Computed values

| Compound | Case | Functional | Remark | Result |
|---|---|---|---|---|
| otherwise Cl-terminated Ge(001)-(2×1) | reaction Ga(CH3)3(g) → Ga(CH3)2* + CH3* (dissociative adsorption) at the two atoms of one dimer (bare Ge and bare Ge), A = 2.56 nm² per surface cell | r2SCAN+rVV10 | this method missed its lab check on barriers; no saddle was found | activation barrier (from the start of the path) 0.00 eV |
| α-cristobalite SiO2(101) with 4.9 single silanols per nm² | reaction O-Cu(hfac)* + H2O → O-Cu(OH)* + Hhfac (co-reactant's ligand exchange; following O-H* + Cu(hfac)2 → O-Cu(hfac)* + Hhfac; the grafted Cu is bonded to one O of the surface), 1.63 nm² cell | rev-vdW-DF2//r2SCAN+rVV10 | r2SCAN+rVV10 missed its lab check on barriers; a higher saddle may lie on the way | activation barrier (from the adsorbed state) 1.29 eV; transition-state energy (relative to the separated reactants) 0.48 eV; reverse barrier (from the adsorbed products) 0.04 eV; overall barrier (largest rise from any state to a later one, desorption included) 1.63 eV |
| Si(100)-(2×1):H with one H on each dimer atom | etch step (*Si)Si(OH)3 + H2O(g) + H2O(g) → *SiH + H2O(g) + Si(OH)4(g) (H2O breaking the last Si-Si back bond, with a second H2O as the proton's relay; once the site has reacted with 2 H2O), surface area of 1.18 nm² per cell | ωB97M-V//r2SCAN+rVV10 | r2SCAN+rVV10 missed its lab check on barriers; a higher saddle may lie on the way; the saddle may be that of another motion | activation barrier (from the adsorbed state) 1.28 eV; transition-state energy (relative to the separated reactants) 0.33 eV; reverse barrier (from the adsorbed products) 2.21 eV |